First-principles data

| Formula | Symmetry | Theory | Remark | Result |
|---|---|---|---|---|
| MnHgCl₂ | #12 | r2SCAN | - | net spin moment 0.00 Bohr magnetons per atom |
| CdSbP | #160 | vdW-DF-C09 | - | formation enthalpy 0.17 eV atom⁻¹ |
| RuCo2NiGe2 | P3m1 | LDA | - | formation enthalpy -0.16 eV atom⁻¹ |
| Li8Ga | I4/mmm | LDA | doubtful | density of states within about 0.2 eV of the Fermi energy 0.388 states/eV per atom |